First-principles data

(100)-oriented monoclinic ordered Rb₀.₅K₀.₅SbS₂ surface (C2), t_film = 7.6 Å; r2SCAN+D3(BJ); valence band maximum below the vacuum level 4.3 eV
(101)-oriented tetragonal IrRh₄In₅ surface (P4/mmm), t_film = 12.2 Å; PBEsol; specific surface energy 2.0 J/m²
MoP2 (Cmc21), (100) surface, 4.7 Å film; HISS; average DOS within approximately ±0.2 eV of the Fermi level 0.420 states/eV per atom
MgMnBi2S4Br2 (C2/m), (100) surface, 12.5 Å film; HSE06 (remark: not the ground state); electron affinity χ 3.7 eV
tetragonal Ca₂Zn₇Ga (P4̄m2), Au_Zn (site 2 of 5), x_Au = 7.14%; r2SCAN (remark: doubtful: differences from other cells or methods may come from unequal k-meshes, smearings or other settings); lattice constant a 4.180 Å; lattice parameter c 10.71 Å; average bond length at the dopant site (4 nearest neighbors) 2.586 Å
tetragonal MgSnSb₂ (I4̄2d); LDA (remark: doubtful: the gap is so narrow that the bands may be inverted); electron effective mass 0.03 m_0
triclinic Pd₈Cd₃Ga (P1); HSE06; ΔHf -0.6 eV/atom
(100)-oriented α-Mg₂C₃ surface, t_film = 13.2 Å; TASK; valence band maximum below the vacuum level 4.6 eV
BaIr2Ga9 (P6/mmm), neutral Ba-on-Ir antisite, 24-atom cell, from the pure elements; MACE-MPA-0 (machine-learned potential); defect formation enthalpy ΔHf 7.5 eV
orthorhombic ordered Cs₀.₂Rb₀.₈I (Immm), Se_I (site 1 of 3), substituted fraction x = 1/15; HSE06; calculated largest Eg near the Fermi energy 2.623 eV; calculated energy of the lowest unoccupied state relative to the highest occupied state 1.636 eV; total spin magnetic moment of the cell 1 μ_B
orthorhombic Pt₃CdO₆ (Cmmm), Zn_Cd, substituted fraction x = 1/4; HSE06; calculated largest Eg near the Fermi energy 1.266 eV; calculated energy of the lowest unoccupied state relative to the highest occupied state 1.266 eV
hexagonal V₅P₃N (P6₃/mcm), Oᵢ[0], 36-atom supercell; LDA; average DOS within approximately ±0.4 eV of the Fermi level 0.830 states/eV per atom
hexagonal Ti₆CoGa₂ (P6̄2m), Vac_Ti[0] (14-fold site), 27-atom supercell; r2SCAN (remark: doubtful: the result may have an error that comes from the set-up or the analysis); average outward displacement of the defect's nearest neighbors -0.152 Å
(112̄0)-oriented hexagonal ZrPtGe surface (P6₃mc), t_film = 8.6 Å; r2SCAN; specific surface energy 1.9 J/m²
(112̄0)-oriented rhombohedral KN₃ surface (R3̄m), t_film = 10.3 Å; PBEsol+D3(BJ); valence band maximum below the vacuum level 4.8 eV
monoclinic ZrVSe₄ (P2/m), 2D sheet, 1L nanosheet; HISS; magnetic moment 0.2 μ_B/atom
(001)-oriented cubic W₄AlSe₈ surface (F4̄3m), t_film = 5.1 Å; PET-MAD-S 1.6 (machine-learned potential); specific surface energy 0.4 J/m²
α-MgCl₂, 2D sheet, thickness of 2 layers; PBEsol+D3; valence band maximum below the vacuum level 8.2 eV
monoclinic YHf₅N₆ (C2/m); vdW-DF-cx (remark: doubtful: it includes the strain energy of another functional's geometry); ΔHf -2.2 eV/atom
B8 MgTe; r2SCAN; Voigt–Reuss–Hill shear modulus 24.13 GPa; E_Hill 62.38 GPa; elastic tensor component C11 85.48 GPa; elastic tensor component C12 37.65 GPa; elastic tensor component C13 26.24 GPa; elastic tensor component C33 100.7 GPa
monoclinic ordered TiNbSi₁.₂₅Ge₀.₇₅ (Pm); r2SCAN; lattice constant a 8.830 Å; cell length b 3.588 Å; lattice parameter c 8.859 Å
monoclinic Cd₃S₂Te (Cm), Mn_Cd (next to 3 S and 1 Te), substituted fraction x = 1/15; r2SCAN; total spin magnetic moment of the cell 5 μ_B; highest spin moment of any atom 4.378 μ_B
rhombohedral BaNiCu₂ (R3̄m), Pd_Cu, substituted fraction x = 1/16; PBEsol; substitution energy E_sub -0.7 eV
orthorhombic TiSnS₂Se₂ (Imm2); r2SCAN; average DOS within approximately ±0.4 eV of the Fermi level 0.192 states/eV per atom
hexagonal Zr₂Se (P6₃/mmc), S_Se, substituted fraction x = 1/8; r2SCAN+D3(BJ)-ATM; substitution energy E_sub -0.7 eV
tetragonal Sr₂AuAg₃Al₄ (P4̄m2), Heᵢ[0], 30-atom supercell; r2SCAN+SOC; average DOS within approximately ±0.4 eV of the Fermi level 0.429 states/eV per atom
Sb2Te5, neutral Te vacancy (3-fold site) in a sheet, 35-atom cell; HSE06; calculated largest Eg near the Fermi energy 0.723 eV; calculated energy of the lowest unoccupied state relative to the highest occupied state 0.723 eV
tetragonal SrMg₅ (P4/mmm), Vac_Sr[0], 54-atom supercell; PBEsol; average DOS within approximately ±0.4 eV of the Fermi level 0.517 states/eV per atom
(001)-oriented monoclinic Sc₂W₂C₃ surface (C2/m), t_film = 10.3 Å; r2SCAN; specific surface energy 2.3 J/m²
monoclinic HgSb₂SeSCl₂ (Cm); r2SCAN; cell volume per atom 29 Å³/atom
hexagonal ZrNb₅N₆ (P6̄m2), O_N (site 1 of 3), substituted fraction x = 1/24; HSE06 (remark: doubtful: it includes the strain energy of another functional's geometry); substitution energy E_sub -1.1 eV
(110)-oriented monoclinic Ba₂Nb₂O₇ surface (C2/m), t_film = 12.4 Å; r2SCAN+rVV10; specific surface energy 0.6 J/m²